Simulation summary

Crystal; Functional; ΔS‡(298 K, 1 bar) relative to separated reactants on the singlet surface [J/(mol K)]; Zero-point energy correction to the activation enthalpy from separated reactants (singlet pathway) [kJ mol⁻¹]
protonolysis reaction Si(OCH3)3(OH)(g) + H2O(g) → Si(OCH3)2(OH)2(g) + CH3OH(g); ωB97X-D3(BJ); -182.7; 6.9